formula	space group	system	theory	result
Pd2Al3	P-3m1	free-standing 3.1 nm thick (0001) film, 30 atomic layers, both faces Al-terminated and cut 1.02 Å above the next Pd layer, 300 K, current along [11-20], by projection on atomic spheres	r2SCAN	proportion of the total ballistic conductance G_bal in atomic plane 1 from the top (a plane of aluminum) 1.3 %; proportion of the total ballistic conductance G_bal in atomic plane 2 from the top (a plane of palladium) 5.9 %; proportion of the total ballistic conductance G_bal in atomic plane 3 from the top (a plane of aluminum) 1.3 %; proportion of the total ballistic conductance G_bal in atomic plane 4 from the top (a plane of palladium) 6.0 %; proportion of the total ballistic conductance G_bal in atomic plane 5 from the top (a plane of aluminum) 1.1 %; proportion of the total ballistic conductance G_bal in atomic plane 6 from the top (a plane of aluminum) 1.3 %
TiSi₂ (titanium disilicide)	Fddd, orthorhombic	freestanding 1.24 nm thick membrane with (111) surface orientation, made, a < b < c setting, 20 atomic layers, Si-terminated on both faces with the cut 0.28 Å above the next Si layer, ordered Cl adlayer of 4.4 atoms/nm² on the top face, 300 K, current along [11̄0], projected onto atomic spheres	r2SCAN	proportion of the total ballistic conductance G_bal in atomic plane 12 from the top (a plane of silicon) 1.3 %; proportion of the total ballistic conductance G_bal in atomic plane 13 from the top (a plane of silicon) 1.1 %; proportion of the total ballistic conductance G_bal in atomic plane 14 from the top (a plane of silicon) 1.1 %; proportion of the total ballistic conductance G_bal in atomic plane 15 from the top (a plane of silicon) 1.2 %; proportion of the total ballistic conductance G_bal in atomic plane 16 from the top (a plane of titanium) 13.8 %; proportion of the total ballistic conductance G_bal in atomic plane 17 from the top (a plane of titanium) 14.8 %